Simulation summary

We ran r²SCAN on Ba2Ca2Ni13 (R-3m) (remark: the magnetic order is undecided) and found that its maximum local magnetic moment is 0.58 μB, its μ_0M_s is 0.22 T, its absolute spin polarisation at the Fermi level is 59 % and its ferromagnetic stabilization energy relative to the lowest competing magnetic order is 2 meV per magnetic atom. When BaPbS4 (C2) is calculated with r²SCAN, the E_f is -1.0 eV per atom. We ran r²SCAN on the (001) face of VZn₂O₄ (No. 74) and found that its surface energy σ is 0.7 J/m2. When the (001) surface of Li8Th3ZrTe12 (C2) (slab: large) is calculated with the study of adsorption in HSE06 (starting from r2SCAN's structures), the HSE06 adsorption energy of CO is -0.71 eV.